rev-vdW-DF2//r2SCAN+rVV10 predicts that the reaction WF6 → WF5* + F* (opening one of the surface's Si-O bonds) on methylated a-SiO2 (SiOCH model) with 2.8 Si-CH3 and 1.4 OH per nm² (1.45 nm² cell) (remark: not checked against measurements; one patch of a glass that a learned potential made; the slab may have a lower form) has a ΔE_r for forming the adsorbed products from the non-interacting reactants of 0.25 eV.
RPBE//rev-vdW-DF2 predicts that *CH3NH → *CH3N + *H over W(110) (remark: not checked against measurements) has a reaction energy with each species adsorbed separately of -1.04 eV.